Computed values

* amorphous SiO2 with 4.1 F per nm², etch step (*O)2SiF2 + CF4(g) → (*O)SiF3 + *OCF3 (CF4 breaking the Si-O back bond; once the site has reacted with 1 HF), at the Si that starts bonded to F at 1.56, F at 1.57, O at 1.60 and O at 1.60 Å, whose 1.60 Å bond breaks, 1.45 nm² cell: HSE06-D3(BJ)//r2SCAN+rVV10 with a ωB97M-V cluster correction (remark: not checked against measurements; one patch of a glass that a learned potential made; one site of one small amorphous model; the surface is metastable, as it has a lower form) energy of adsorption before reaction (negative = favourable) -0.19 eV, energy change on forming the product from the separated reactants -0.22 eV